DFT results

[HSE06 on r2SCAN geometries] amorphous In-Ga-Zn oxide (In:Ga:Zn = 1:3:6), Ga atom (bonded to 4 O; 3.67 Å from the defect) at an O vacancy (charge +2; the missing O was bonded to 1 Ga and 3 Zn; nearest metals Zn at 2.1 Å, Zn at 2.4 Å, Ga at 2.5 Å, Ga at 2.9 Å and Zn at 3.2 Å) (remark: such values missed their lab check; a learned potential made the glass; the structure isn't a minimum in HSE06; includes a lasting rearrangement of the glass): ⁷¹Ga quadrupole coupling constant (C_Q) = -22.2 MHz
[r2SCAN on r2SCAN+rVV10 geometries] hydroxyl-covered monoclinic HfO2(-111) with OH densities of 2.3 nm⁻² (terminal) and 2.3 nm⁻² (bridging), C atom (bonded to 3 H and C) of intact adsorbed EtI, surface concentration Γ = 0.76 nm⁻²: ground-state Bader charge of C = 0.11 e, Bader charge on C in the core-hole state, including the charge of the hole = -1.11 e, Bader electrons gained by the adsorbate upon core-hole creation (overestimates the charge transfer) = 0.09
[ωB97M-V//ωB97X-D3(BJ)] the gas-phase dissociative ionization e⁻ + GaMe(OAc) → Ga(OAc)⁺ + CH3 + 2 e⁻ (remark: not checked against measurements): thermochemical reaction threshold ΔE(0 K) = 9.99 eV
[HSE06 + one-dimensional multiphonon theory] 4H-SiC, interstitial O atom, total spin moment of 1 μB in the -1 charge state and 0 μB in the -2 charge state, with a metastable structure in the -1 charge state (remark: one charge is never the lowest (negative U); the carrier changes its orbital on the way; such values missed their lab check badly, and real capture can be far faster): σn (direct multiphonon, 300 K, q = -1) = 7.2e-21 cm², σn (direct multiphonon, 150 K, q = -1) = 6.8e-22 cm², σn (direct multiphonon, 450 K, q = -1) = 3.8e-20 cm², direct multiphonon rate coefficient for electron capture at T = 300 K into the defect with initial charge q = -1 = 1.4e-13 cm³/s, thermal activation energy of σn near 300 K, electron capture at q = -1 = 0.10 eV
[transition-state theory on r2SCAN+rVV10 (no better than guessing on published processes)] bare W(110) versus amorphous Si3N4 with 4.3 NH2 and 4.3 NH per nm², initial uptake of HfCl4 after the inhibitor 1-hexene (100 Pa; a layer with a one-molecule gap in each cell wherever it stays), p_precursor = 10 Pa (remark: this method missed its lab check on sticking probabilities; first steps on ideal surfaces, not a film's selectivity; one patch of a glass that a learned potential made; the limits are for a further step that takes 1 s or no time; the slab has a lower form; this approach missed its lab check on selectivity; uptake on Si3N4 may be too high; uptake on W(110) is rough): log10 uptake-rate ratio, W(110) over Si3N4, at 250 °C (lower bound) = -4.2, log10 uptake-rate ratio, W(110) over Si3N4, at 350 °C (lower bound) = -6.4, upper limit of log10 of the uptake rate on W(110) over that on Si3N4 at 250 °C = -0.3, upper limit of log10 of the uptake rate on W(110) over that on Si3N4 at 350 °C = -0.8
[HSE06 ΔSCF on r2SCAN geometries] amorphous InGaZnO4 with a low mass density of 5.24 g cm⁻³, O atom (neighbours Ga at 1.89 Å (which has 4 O), In at 2.12 Å (3 O), In at 2.15 Å (5 O); 3.39 Å from the defect) at an O vacancy (charge 0; the missing O was bonded to 2 In and 2 Zn; nearest metals In at 1.5 Å, Zn at 2.3 Å, In at 2.3 Å, Zn at 3.3 Å and Ga at 3.4 Å) (remark: not checked against measurements; a learned potential made the glass): O 1s core-level shift (CLS) from the mean O binding energy in the pristine film = -0.21 eV
[scalar-relativistic MP2] isolated neutral Rb–Ir diatomic system, pair energy minus the sum of the isolated-atom energies, lowest state found (remark: not checked against measurements): interaction energy at a separation of 0.5 Å = 3328.6 eV, interaction energy at a separation of 0.6 Å = 1759.2 eV, interaction energy at a separation of 0.7 Å = 1009.6 eV, interaction energy at a separation of 0.8 Å = 608.0 eV, interaction energy at a separation of 0.9 Å = 371.5 eV, interaction energy at a separation of 1 Å = 228.3 eV
[rev-vdW-DF2] cleavage of hydrogen from surface-bound HCN, with CN and H both staying adsorbed, on CoSi2(111) terminated by silicon (remark: not checked against measurements): reaction energy E_rxn, non-interacting separate adsorbates = 0.30 eV
[optB88-vdW//rev-vdW-DF2] decomposition CH3CC* → CH2CC* + H* over MnP-structured RhSi (011), Si termination, axes b < a < c (remark: the same calculation in rev-vdW-DF2 missed its lab check): forward activation barrier from the adsorbed reactant = 1.77 eV
[RPBE//rev-vdW-DF2] reaction H2* → 2 H* on Al-terminated θ-CuAl2(001) precovered with 2.7 (Cp) per nm², slab cell with a surface area of 1.83 nm² (remark: not checked against measurements): reaction energy E_rxn, non-interacting separate adsorbates = 0.20 eV
[RPBE ΔSCF on r2SCAN+rVV10 geometries] Ir(111) (clean surface), C atom (bonded to O and 2 C, and to Ir of the surface; C-O 1.41 Å, C-C 1.44 to 1.50 Å, C-surface Ir 2.17 Å) of intact adsorbed acetylacetone (enol), surface concentration Γ = 0.98 nm⁻² (remark: not checked against measurements): core-level C 1s binding-energy shift (relative to C bonded to O and 2 C in gaseous Hacac, 1.31, 1.38 and 1.49 Å from its heavy neighbours, after adding the adsorbate-free surface's work function) = -1.53 eV
[HSE06 (partly with r2SCAN force constants) + T-matrix and Boltzmann transport] α-Al2O3 (space group R-3c), Li on Al's site, charge -2, no free-carrier scattering, 1e20 defects/cm³ (remark: the same calculation in r2SCAN missed its lab check on dopants that give free carriers; the defect's scattering is probably a little low): mean defect scattering rate of 2 THz phonons = 0.32 ns⁻¹, mean defect scattering rate of 3 THz phonons = 1.4 ns⁻¹, mean defect scattering rate of 4 THz phonons = 4.0 ns⁻¹, mean defect scattering rate of 6 THz phonons = 26 ns⁻¹, mean defect scattering rate of 8 THz phonons = 73 ns⁻¹, mean defect scattering rate of 12 THz phonons = 140 ns⁻¹
[r2SCAN+rVV10] H-covered Si(110), reaction GeH3SiH3(g) + H* → SiH3* + GeH4(g) (exchange with a surface group; the molecule's Si atom gives one of its own H atoms to the leaving group, and takes the surface's) at a surface Si atom, 1.25 nm² cell: length of the new Si-Si bond in the product = 2.36 Å, d(Si–H) of the new bond in the product = 1.48 angstrom
[LAK on r2SCAN geometries] amorphous Ga-Zn oxide (Ga:Zn = 1:5), Ga atom (neighbours O at 1.80, 1.83, 1.84 and 1.89 Å; nearest metal Zn at 2.69 Å; 7.51 Å from the defect) at an O vacancy holding one H (charge 0; as H on metal; the missing O was bonded to 1 Ga and 3 Zn; nearest metals Ga at 1.7 Å, Zn at 2.2 Å, Zn at 2.3 Å, Zn at 2.7 Å and Zn at 3.3 Å) (remark: not checked against measurements; a learned potential made the glass; it may ionize in a larger cell; the isotropic part lacks core polarization; this form is never the stable one in HSE06): ⁶⁹Ga isotropic HFC constant = 48.1 MHz, smallest-magnitude principal value of the ⁶⁹Ga hyperfine tensor = 46.0 MHz, intermediate-magnitude ⁶⁹Ga A-tensor principal component = 46.1 MHz, largest-magnitude principal value of the ⁶⁹Ga hyperfine tensor = 52.3 MHz
[binary-encounter-Bethe (BEB) theory on Hartree-Fock orbitals with an ωB97M-V threshold] gaseous HfCl(OH)3, name: chlorotrihydroxohafnium (remark: not checked against measurements; Hartree-Fock's electronic state may differ from DFT's): k_ion (Maxwellian electrons, kBT = 2 eV) = 1.8e-16 m³/s, k_ion (Maxwellian electrons, kBT = 3 eV) = 1.8e-15 m³/s, k_ion (Maxwellian electrons, kBT = 5 eV) = 1.3e-14 m³/s, k_ion (Maxwellian electrons, kBT = 10 eV) = 7.5e-14 m³/s
[RPBE ΔSCF on r2SCAN+rVV10 geometries] clean (100)-oriented TiN surface, surface Ti atom (bonded to 5 N, and to N of the adsorbate; level with the adsorbate-free surface's top heavy atom; one of 3 alike) beside intact adsorbed ZrCp(NMe2)3, surface concentration Γ = 0.86 nm⁻² (remark: its lab check passed, but had no case like this): Ti 2p3/2 relative binding energy (substrate line set to zero) = 0.16 eV
[RPBE] Ru-doped Σ9 (221)[1-10] symmetric tilt grain boundary in bcc Mo, number of solute atoms per unit GB area = 1.12 nm⁻² (remark: the same calculation in r2SCAN missed its lab check): energy change on moving the solute from its most stable bulk Mo site to the most stable segregation site (negative if bound) = -1.31 eV
[LAK + Boltzmann transport with a constant mean free path] Mo2BC (space group #63), structure optimized with r2SCAN, axes chosen so that b > a > c (remark: not checked against measurements; the lattice has imaginary phonons at 295 K in one or more functionals): orbital MR (B ⊥ I, Bλ = 100 T nm, three-axis average) = 2.0 %, orbital MR (B ⊥ I, Bλ = 1000 T nm, three-axis average) = 48 %, orbital Δρ∥/ρ0 averaged over three axes at Bℓ = 100 T·nm = 0.93 %, orbital Δρ∥/ρ0 averaged over three axes at Bℓ = 1000 T·nm = 14 %
[r2SCAN+rVV10] ZrCl4 on hydroxylated bixbyite Y2O3(111) with 3.1 bridging OH per nm², 0.52 intact molecules per nm² (remark: not checked against measurements; at best metastable, as a reacted form is lower in r2SCAN+rVV10; a bond of the surface opens): adsorption energy, defined as E(adsorbate/surface) − E(surface) − E(free adsorbate) = -3.56 eV
[r2SCAN + a Boltzmann size-effect model] Heusler Ni2HfAl (space group #225), no grain boundaries, completely diffuse surface scattering, orientation average (remark: not checked against measurements; its bulk resistivity comes from a calculation that missed its lab check): square-wire resistivity at 295 K and 5 nm linewidth = 58.8 uOhm cm, square-wire resistivity at 295 K and 10 nm linewidth = 48.2 uOhm cm, square-wire resistivity at 295 K and 20 nm linewidth = 43.1 uOhm cm, square-wire resistivity at 295 K and 50 nm linewidth = 40.3 uOhm cm
[HISS] α-quartz SiO2, interstitial Pt atom, total spin moment of 1 μB in the -1 charge state and 0 μB in the -2 charge state, with a metastable structure in the -1 charge state (remark: one charge is never the lowest (negative U)): ΔQ (-1/-2) = 5.17 amu^½ Å, maximum ionic displacement between the -1 and -2 charge states = 0.44 angstrom
[detailed balance with unit sticking on rev-vdW-DF2] NH3/Ru(0001) adsorption system (remark: this method missed its lab check on binding energies): log10 of the rate constant for desorption in s⁻¹ at 200 °C = 3.7, log10 of the rate constant for desorption in s⁻¹ at 300 °C = 5.6, log10 of the rate constant for desorption in s⁻¹ at 400 °C = 7.0
[detailed balance with unit sticking on optB88-vdW//rev-vdW-DF2] NO on Al/Co-terminated CoAl(110) (remark: the same calculation in rev-vdW-DF2 missed its lab check on binding energies): log10 of the rate constant for desorption in s⁻¹ at 200 °C = -10.8, log10 of the rate constant for desorption in s⁻¹ at 300 °C = -6.0, log10 of the rate constant for desorption in s⁻¹ at 400 °C = -2.7
[B2GP-PLYP-D3(BJ)//ωB97X-D3(BJ)] the gas-phase dissociative electron attachment e⁻ + SiMe2(OSiMe3)2 → SiMe2(OSiMe3)⁻ + OSiMe3, parent molecule: octamethyltrisiloxane (remark: not checked against measurements): thermochemical reaction threshold ΔE(0 K) = 5.15 eV
[transition-state theory on r2SCAN+rVV10] NH2/NH-terminated β-Si3N4(0001) (6.0 NH2 nm⁻², 6.0 NH nm⁻²), reaction N-Hf(NMe2)3* + NH3 → N-Hf(NH2)(NMe2)2* + HNMe2 (co-reactant's ligand exchange; following N-H* + Hf(NMe2)4 → N-Hf(NMe2)3* + HNMe2; the grafted Hf is bonded to one NH and one NH2 of the surface), in-plane supercell area 1.50 nm² (remark: this method missed its lab check on barriers): log10 of the rate constant in s⁻¹ from the adsorbed state at 300 °C = 5.9, log10 of the rate constant in s⁻¹ from the adsorbed state at 400 °C = 6.9
[DFT-PBEsol] interstitial F at the coincidence interface of C54 TiSi2(001) with Si-terminated 3C-SiC(111), one solute atom per 0.59 nm², matched at 3:7 surface cells, rotated by 10.7°, SiC strained by 1.6% and 1%, with a the shortest axis and c the longest (remark: the same calculation in r2SCAN missed its lab check; an idealized interface, with no sites tried inside the SiC; includes a transfer of charge that parted faces wouldn't have): Rice-Wang ΔW_sep per solute, solute retained on the cleaved SiC surface (< 0 embrittling) = -3.72 eV
[B2GP-PLYP-D3(BJ)//ωB97X-D3(BJ)] gas-phase dissociative electron attachment e⁻ + SnMe3(OAc) → SnMe3 + OAc⁻ (remark: not checked against measurements): thermochemical reaction threshold ΔE(0 K) = 0.99 eV
[harmonic transition-state theory on optB88-vdW//rev-vdW-DF2] N(CH3)3 transfer from adsorbed Al(N(CH3)3) to the Co(0001) surface leaving a bare Al adatom (remark: the same calculation in rev-vdW-DF2 missed its lab check on barriers): log₁₀ of the forward rate constant kf (s⁻¹) at 200 °C = 4.6, log₁₀ of the forward rate constant kf (s⁻¹) at 300 °C = 6.2, log₁₀ of the forward rate constant kf (s⁻¹) at 400 °C = 7.3, log10 of the backward rate constant in site⁻¹ s⁻¹ at 300 °C and unit coverages = 9.2
[r2SCAN+rVV10] periodic (001) heterostructure of alternating B1-phase SrO and BaO layers, layers alternately 2 and 2 cation planes thick, unstressed cell, SG P4/nmm (remark: not checked against measurements): mean strontium–ligand distance = 2.618 angstrom, shortest bond distance involving strontium = 2.511 angstrom, ECN of Sr = 5.9, maximum displacement of strontium atoms from their ideal sites = 0.07 angstrom, mean barium–ligand distance = 2.700 angstrom, shortest bond distance involving barium = 2.674 angstrom
[DFT (r2SCAN)] SnO2 (P42/mnm) with Sb on 3.12% of the Sn sites (8.6×10²⁰ cm⁻³), periodic array of neutral dopants, at the undoped r2SCAN lattice, no spin-orbit coupling (remark: the same calculation in HSE06 missed its lab check): Fermi level position above the VBM = 2.781 eV, energy upshift ΔE of the fundamental absorption edge = 1.158 eV, electron optical effective mass = 0.378 m_0, bare free-carrier plasmon energy = 1.77 eV
[optB88-vdW//rev-vdW-DF2] the reaction Mo(NH)I2* + H* → Mo(NH)I* + HI* on Mo/N-terminated β-Mo2N(001) (remark: the same calculation in rev-vdW-DF2 missed its lab check; the program warned about an electronic state; only an estimate, as no saddle converged): reaction barrier referenced to the separately adsorbed reactants = 2.21 eV
[r2SCAN on HSE06 geometries] HfZrO4 (space group #7), O monovacancy complexed with an interstitial H atom, polar orthorhombic phase, Hf and Zr in alternate (001) planes, charge -2, spin 1/2, on the O site with 1 Hf and 2 Zr at a mean 2.11 Å, about C1 symmetry, nucleus: Zr with 1 H at 2.10 Å and 6 O at 2.10 to 2.75 Å, 3.17 Å from the atom with the most spin: atomic spin population (Voronoi partitioning) = 0.276 electrons